First-principles data

| formula | system | functional | remark | potential energy (relative to the slab at rest and the projectile far away) [eV] |
|---|---|---|---|---|
| Si(100)-(2×1), with one Cl on each dimer atom | one impact of a neutral 50 eV Ar atom, incident at 55° from the normal, on a line that passes 0.91 Å from Cl 1.9 Å above the top and 1.65 Å from Si 1.2 Å below the top, slab at 0 K, at the moment of the greatest force on the projectile | PBEsol on r2SCAN geometries | not checked against measurements; one trajectory, not a mean | 16.12 |